| compound | functional | remark | bond dissociation enthalpy at 298 K [kJ/mol] |
|---|---|---|---|
| gas-phase reaction Ni(CO)3(PH3) → Ni(CO)3 + PH3 | r2SCAN-D4//PBE0-D3(BJ) | this method missed its lab check | 110.3 |